Calculated properties

binary-encounter-Bethe (BEB) theory on G0W0 levels//ωB97X-D3(BJ) run on gaseous HfCl(OMe)3, name: chlorotrimethoxohafnium (remark: not checked against measurements) finished: 12 eV total electron ionisation (EI) cross-section = 0.622 Å², 15 eV total electron ionisation (EI) cross-section = 2.93 Å², 20 eV total electron ionisation (EI) cross-section = 7.71 Å², 30 eV total electron ionisation (EI) cross-section = 14.6 Å², 50 eV total electron ionisation (EI) cross-section = 20.6 Å², 70 eV total electron ionisation (EI) cross-section = 22.2 Å²
binary-encounter-Bethe (BEB) theory on G0W0 levels//ωB97X-D3(BJ) run on gaseous InCl2I, name: dichloroiodoindium (remark: not checked against measurements) finished: 12 eV total electron ionisation (EI) cross-section = 0.575 Å², 15 eV total electron ionisation (EI) cross-section = 3.14 Å², 20 eV total electron ionisation (EI) cross-section = 7.09 Å², 30 eV total electron ionisation (EI) cross-section = 11.8 Å², 50 eV total electron ionisation (EI) cross-section = 15.2 Å², 70 eV total electron ionisation (EI) cross-section = 15.6 Å²
binary-encounter-Bethe (BEB) theory on G0W0 levels//ωB97X-D3(BJ) run on gaseous GeFBr3, name: tribromofluorogermane (remark: not checked against measurements) finished: 12 eV total electron ionisation (EI) cross-section = 0.241 Å², 15 eV total electron ionisation (EI) cross-section = 2.52 Å², 20 eV total electron ionisation (EI) cross-section = 6.37 Å², 30 eV total electron ionisation (EI) cross-section = 11.4 Å², 50 eV total electron ionisation (EI) cross-section = 15.1 Å², 70 eV total electron ionisation (EI) cross-section = 15.7 Å²
binary-encounter-Bethe (BEB) theory on G0W0 levels//ωB97X-D3(BJ) run on gaseous TaO(OH)3, name: trihydroxooxotantalum (remark: not checked against measurements) finished: 12 eV total electron ionisation (EI) cross-section = 0.0202 Å², 15 eV total electron ionisation (EI) cross-section = 1.18 Å², 20 eV total electron ionisation (EI) cross-section = 3.59 Å², 30 eV total electron ionisation (EI) cross-section = 7.17 Å², 50 eV total electron ionisation (EI) cross-section = 10.6 Å², 70 eV total electron ionisation (EI) cross-section = 11.7 Å²
binary-encounter-Bethe (BEB) theory on G0W0 levels//ωB97X-D3(BJ) run on gaseous Si(O)MeF, name: fluoro(methyl)oxosilicon (remark: not checked against measurements) finished: 12 eV total electron ionisation (EI) cross-section = 0.0750 Å², 15 eV total electron ionisation (EI) cross-section = 0.636 Å², 20 eV total electron ionisation (EI) cross-section = 2.22 Å², 30 eV total electron ionisation (EI) cross-section = 4.90 Å², 50 eV total electron ionisation (EI) cross-section = 7.43 Å², 70 eV total electron ionisation (EI) cross-section = 8.21 Å²